{"formula": "gaseous Si(GeH3)Cl3⁻", "case": "doublet, anion of: trichloro(germyl)silane", "xc": "ωB97X-D3(BJ)", "θ_max(Cl–Si–Ge) [°]": 104}